Calculated properties

La3O4 (space group Pnma) / r2SCAN meta-GGA / calculated VBM–CBM gap 0.31 eV